DFT results

rev-vdW-DF2 predicts that the cadmium manganese chloride CdMnCl4 (space group P2/m) has a ΔE_f of -1.19 eV atom⁻¹.

DFT-PBE predicts that ordered InAl0.5Ga0.5O3 (space group R3) has a ΔE_f of -1.89 eV atom⁻¹.